DFT results

[HSE06] rutile SnO2 in P4_2/mnm, tungsten on the tin site, N↑ − N↓ equivalent to 0 μB at q = +2 and 1 μB at q = +1 (remark: such barriers missed their lab check, and real ones can be far lower): classical electron-capture energy barrier from the crossing of the configuration-coordinate curves, initial charge +2 = 0.00 eV, nonradiative electron capture barrier in the Marcus approximation, charge state +2 before capture = 0.00 eV, hole capture barrier E_b (classical, CCD, initial charge state q = +1) = 0.40 eV, Marcus barrier for hole capture in charge state +1 = 0.39 eV
[HISS] monoclinic ZrO2 in P21/c, Al on Zr's site, net spin 2 μB at charge +1 and 1 μB at charge 0 (remark: the same atoms are lower as another defect; the host also self-traps holes; such barriers missed their lab check, and real ones can be far lower): hole capture barrier E_b (classical, CCD, initial charge state q = 0) = 0.01 eV, Marcus barrier for hole capture in charge state 0 = 0.02 eV
[HISS] diamond cubic Si in Fd-3m, complex formed by substitutional tellurium and substitutional gold, N↑ − N↓ equivalent to 1 μB at q = 0 and 0 μB at q = -1 (remark: from an extrapolated curve; such barriers missed their lab check, and real ones can be far lower): hole capture barrier E_b (classical, CCD, initial charge state q = -1) = 1.38 eV
[r2SCAN] monoclinic HfO2 in P21/c, interstitial O, net spin 0 μB at charge 0 and 1 μB at charge -1 (remark: a lower electronic state was found; one charge is never the lowest (negative U); one vibration describes it poorly; such barriers missed their lab check, and real ones can be far lower): classical electron-capture energy barrier from the crossing of the configuration-coordinate curves, initial charge 0 = 0.07 eV
[r2SCAN] beta-Ga2O3 in C2/m, carbon on the oxygen site, O site in a shell of 3 Ga, mean radius 1.91 Å, charge states +2 and +1 with net moments of 0 μB and 1 μB respectively, the +1 state being metastable (remark: one charge is never the lowest (negative U); such barriers missed their lab check, and real ones can be far lower): classical electron-capture energy barrier from the crossing of the configuration-coordinate curves, initial charge +2 = 0.00 eV, nonradiative electron capture barrier in the Marcus approximation, charge state +2 before capture = 0.00 eV
[DD-r2SCAN] InGaZnO4 in P2/m, Au on Ga's site, with its cations ordered, net spin 1 μB at charge +1 and 0 μB at charge 0 (remark: from an extrapolated curve; such barriers missed their lab check, and real ones can be far lower): hole capture barrier E_b (classical, CCD, initial charge state q = 0) = 0.04 eV
[DD-r2SCAN] alpha-quartz SiO2 in P3221, Pd on Si's site, net spin 2 μB at charge 0 and 1 μB at charge -1, in a metastable form at charge -1 (remark: the spin is unsure; a lower state was found; from an extrapolated curve; such barriers missed their lab check, and real ones can be far lower): hole capture barrier E_b (classical, CCD, initial charge state q = -1) = 2.48 eV
[HSE06] bixbyite In2O3, copper on the indium site, at the In site with 6 O neighbors (average distance 2.18 Å), spin moment 3 μB in the +1 charge state and 2 μB in the 0 charge state (remark: the spin is unsure; such barriers missed their lab check, and real ones can be far lower): classical electron-capture energy barrier from the crossing of the configuration-coordinate curves, initial charge +1 = 0.36 eV
[DD-r2SCAN] 4H-SiC, molybdenum interstitial, N↑ − N↓ equivalent to 1 μB at q = +1 and 0 μB at q = 0 (remark: from an extrapolated curve; such barriers missed their lab check, and real ones can be far lower): hole capture barrier E_b (classical, CCD, initial charge state q = 0) = 1.79 eV
[r2SCAN] hexagonal GaN, beryllium on the gallium site, N↑ − N↓ equivalent to 1 μB at q = 0 and 0 μB at q = -1 (remark: one charge would lose its carrier to a band; this level is far from its measurements; from an extrapolated curve; such barriers missed their lab check, and real ones can be far lower): hole capture barrier E_b (classical, CCD, initial charge state q = -1) = 0.17 eV
[DD-r2SCAN] alpha-Al2O3 in R-3c, Ru on Al's site, net spin 1 μB at charge -2 and 2 μB at charge -3, in a metastable form at charge -2 (remark: one charge is never the lowest (negative U); such barriers missed their lab check, and real ones can be far lower): classical electron-capture energy barrier from the crossing of the configuration-coordinate curves, initial charge -2 = 0.00 eV, nonradiative electron capture barrier in the Marcus approximation, charge state -2 before capture = 0.00 eV
[r2SCAN] beta-Si3N4 in P6_3/m, yttrium on the silicon site, N↑ − N↓ equivalent to 1 μB at q = 0 and 0 μB at q = -1 (remark: from an extrapolated curve; such barriers missed their lab check, and real ones can be far lower): hole capture barrier E_b (classical, CCD, initial charge state q = -1) = 0.05 eV, Marcus barrier for hole capture in charge state -1 = 0.06 eV